With PBEsol on r²SCAN+rVV10 geometries, we obtain for a free-standing (101)-oriented anatase TiO$_2$ film (I41/amd, 6 cation layers thick) ((2×1) surface supercell, unpassivated, 1 Ca_Ti + 1 V_O per 39 Å², dopants in the top cation layer) (remark: not checked against measurements) a solution energy (taking up rock-salt CaO and giving off rutile TiO2) of 0.313 eV per Ca and a change on doping in the vacuum-level step (face near the dopants minus far face) of -1.44 eV.